Within r2SCAN with semicore states, a Zn atom (bonded to 4 O at 1.90 to 2.17 Å) in low-density a-InGaZnO4 (ρ = 4.75 g/cm³) (defect-free, quenched sample 2) (remark: such values missed their lab check; a learned potential made the glass) is found to have a QCC C_Q for Zn-67 of 24.1 MHz.